Q: What does r2SCAN meta-GGA give for tetragonal Pd-Pt-Au compound Pd5Pt4Au (space group P4/mmm)?
A: The abs(m_spin) on Pd (SOC) is 0.00 μB, the abs(m_spin) on Pt (SOC) is 0.00 μB and the net spin moment μ_S from a spin-orbit calculation is 0.00 μB per formula unit.

Q: What does r2SCAN+U give for trigonal CsTlUBr6 (cesium thallium uranium bromide) (space group P-31c)?
A: The abs(m_spin) on U (SOC) is 1.85 μB and the net spin moment μ_S from a spin-orbit calculation is 1.90 μB per formula unit.

Q: What does r2SCAN+U give for rhombohedral Na2TlNpBr6 (sodium thallium neptunium bromide) (space group R3)?
A: The abs(m_spin) on Np (SOC) is 3.65 μB and the net spin moment μ_S from a spin-orbit calculation is 3.88 μB per formula unit.

Task: estimate the r2SCAN+rVV10 result for CeTeI (space group Pmmn).
Answer: abs(m_spin) on Ce (SOC) 1.03 μB

Task: estimate the r2SCAN meta-GGA result for CoPt5 (space group P4/mmm).
Answer: abs(m_spin) on Co (SOC) 2.24 μB and net spin moment μ_S from a spin-orbit calculation 3.50 μB per formula unit

Q: What does r2SCAN+rVV10 give for KPb2CeSe4 (space group P2/m)?
A: The abs(m_spin) on Ce (SOC) is 0.97 μB.

Task: estimate the r2SCAN+U result for orthorhombic RaMnF4 (radium manganese fluoride) (space group Cmc2_1).
Answer: abs(m_spin) on Mn (SOC) 4.20 μB

Q: What does r2SCAN meta-GGA give for MnRh3Ir12 (space group P4/mmm)?
A: The abs(m_spin) on Mn (SOC) is 3.40 μB.

Task: estimate the r2SCAN meta-GGA result for Sc6Sn2B (space group Fm-3m).
Answer: abs(m_spin) on Sc (SOC) 0.18 μB and net spin moment μ_S from a spin-orbit calculation 2.20 μB per formula unit

Q: What does r2SCAN+rVV10 give for trigonal NaGaPaCl6 (sodium gallium protactinium chloride) (space group P-31c)?
A: The abs(m_spin) on Pa (SOC) is 0.86 μB and the net spin moment μ_S from a spin-orbit calculation is 0.93 μB per formula unit.

Q: What does r2SCAN+U give for tetragonal Ce2O4PuSe (space group P4/mmm)?
A: The abs(m_spin) on Ce (SOC) is 0.84 μB and the abs(m_spin) on Pu (SOC) is 3.65 μB.

Q: What does r2SCAN meta-GGA give for tetragonal Ca-Co-Sn compound Ca7Co4Sn13 (space group P4/m)?
A: The abs(m_spin) on Co (SOC) is 0.54 μB.

Q: What does r2SCAN meta-GGA give for monoclinic RbMnPaN3 (rubidium manganese protactinium nitride) (space group P2_1/m)?
A: The abs(m_spin) on Mn (SOC) is 2.77 μB.

Q: What does r2SCAN meta-GGA give for rhombohedral Cr-Au-Zn compound CrAu4Zn3 (space group R-3m)?
A: The abs(m_spin) on Cr (SOC) is 3.70 μB.

Task: estimate the r2SCAN+rVV10 result for monoclinic Na3Sr2NpS6 (sodium strontium neptunium sulfide) (space group C2/m).
Answer: abs(m_spin) on Np (SOC) 2.18 μB

Task: estimate the r2SCAN+U+rVV10 result for TlIn2TiBr6 (space group P-1).
Answer: abs(m_spin) on Ti (SOC) 0.88 μB and net spin moment μ_S from a spin-orbit calculation 1.00 μB per formula unit

Task: estimate the r2SCAN+rVV10 result for tetragonal Ce2PdCuSb4 (cerium palladium copper antimonide) (space group P-4m2).
Answer: abs(m_spin) on Ce (SOC) 0.83 μB

Task: estimate the r2SCAN meta-GGA result for orthorhombic Sc3Mn2IrGe3 (scandium manganese iridium germanide) (space group Amm2).
Answer: abs(m_spin) on Mn (SOC) 3.58 μB

Task: estimate the r2SCAN+U result for triclinic CoAm2O4 (cobalt americium oxide) (space group P-1).
Answer: abs(m_spin) on Co (SOC) 2.39 μB and net spin moment μ_S from a spin-orbit calculation 9.03 μB per formula unit

Q: What does r2SCAN+rVV10 give for Cs2VTe3 (space group Cmcm)?
A: The abs(m_spin) on V (SOC) is 1.39 μB.

Task: estimate the r2SCAN meta-GGA result for rhombohedral H4Np2S (space group R-3m).
Answer: abs(m_spin) on Np (SOC) 3.01 μB

Task: estimate the r2SCAN meta-GGA result for tetragonal EuMnOsP2 (europium manganese osmium phosphide) (space group I-4m2).
Answer: abs(m_spin) on Eu (SOC) 6.76 μB and abs(m_spin) on Mn (SOC) 2.85 μB

Q: What does r2SCAN+rVV10 give for monoclinic Ba2BiUSe6 (barium bismuth uranium selenide) (space group P2_1/c)?
A: The abs(m_spin) on U (SOC) is 1.22 μB.

Task: estimate the r2SCAN+U result for Cs2NpF8 (space group I4/mmm).
Answer: abs(m_spin) on Np (SOC) 0.86 μB and net spin moment μ_S from a spin-orbit calculation 0.90 μB per formula unit

Q: What does r2SCAN meta-GGA give for orthorhombic Ba3Cl2O5Re (space group Cmcm)?
A: The abs(m_spin) on Re (SOC) is 0.33 μB.

Q: What does r2SCAN+U give for monoclinic CsLiUCl5 (cesium lithium uranium chloride) (space group C2/c)?
A: The abs(m_spin) on U (SOC) is 2.61 μB and the net spin moment μ_S from a spin-orbit calculation is 2.90 μB per formula unit.

Task: estimate the r2SCAN meta-GGA result for monoclinic Li3UV2S6 (lithium uranium vanadium sulfide) (space group C2/m).
Answer: abs(m_spin) on U (SOC) 1.62 μB, abs(m_spin) on V (SOC) 2.20 μB and net spin moment μ_S from a spin-orbit calculation 6.91 μB per formula unit

Q: What does r2SCAN meta-GGA give for TiCoPtAl (space group F-43m)?
A: The abs(m_spin) on Ti (SOC) is 0.15 μB, the abs(m_spin) on Co (SOC) is 1.69 μB, the abs(m_spin) on Pt (SOC) is 0.19 μB and the net spin moment μ_S from a spin-orbit calculation is 1.99 μB per formula unit.

Q: What does r2SCAN meta-GGA give for tetragonal Co-Pt compound CoPt2 (space group I4_1/amd)?
A: The abs(m_spin) on Co (SOC) is 2.27 μB, the abs(m_spin) on Pt (SOC) is 0.35 μB and the net spin moment μ_S from a spin-orbit calculation is 2.84 μB per formula unit.

Q: What does r2SCAN meta-GGA give for orthorhombic VNiSb2 (vanadium nickel antimonide) (space group Pnma)?
A: The abs(m_spin) on V (SOC) is 2.08 μB.

Q: What does r2SCAN meta-GGA give for TaMn2Pt9 (space group P4/mmm)?
A: The abs(m_spin) on Mn (SOC) is 4.14 μB and the net spin moment μ_S from a spin-orbit calculation is 9.82 μB per formula unit.

Q: What does r2SCAN meta-GGA give for orthorhombic BaPdNp2S4 (barium palladium neptunium sulfide) (space group Cmcm)?
A: The abs(m_spin) on Np (SOC) is 3.49 μB.